the Hf5MnRh4(110) surface (P4/mmm) (4.5 Å thick) was studied in DFT-PBEsol, where its D(E) averaged from about 0.2 eV below to about 0.2 eV above EF equals 0.776 states/eV per atom, its near-EF spin polarization equals -14.22 % and its maximum atom-resolved spin moment equals 2.368 μ_B.
Within EAM (force field), Ag3Cu3Pt (Cmcm) is found to have a polycrystalline shear modulus in the Voigt-Reuss-Hill approximation of 35.15 GPa, a Young's modulus E in the Hill approximation of 94.91 GPa, a highest phonon frequency at q = 0 for the cell used in the calculation of 242.6 cm⁻¹, an excess enthalpy over a mechanical mixture of I4/mmm Ag3Cu4 and I4/mmm Ag3Pt4 of 16.09 meV/atom, a ν (Hill average) of 0.350 and a longitudinal sound velocity vl (polycrystalline) of 3.605 km s⁻¹.
A chlorine-on-selenium substitution in Y8SiSe3S4 (R-3m) (1 out of 6) was studied in DFT-r2SCAN, where its substitution energy E_sub equals 1.03 eV.
A slab model of the (100) surface of YPd2Si2 (ca. 8 Å thick, outermost palladium exchanged for gold) was studied in v2-sregTM, where its vacuum work function equals 4.46 eV.